Simulation summary

C₁₆H₂₁ClNRu (space group P1̄) by r2SCAN+rVV10 → valence-band separation E_v1 − E_v2 0.51 eV
Ag₂HfZn₉ (space group R3̄m) by r2SCAN meta-GGA → interband imaginary permittivity ε″ at 0.5 eV 61, interband imaginary permittivity ε″ at 0.75 eV 36, interband imaginary permittivity ε″ at 1 eV 31, interband imaginary permittivity ε″ at 1.25 eV 33, interband imaginary permittivity ε″ at 1.5 eV 34, interband imaginary permittivity ε″ at 2 eV 27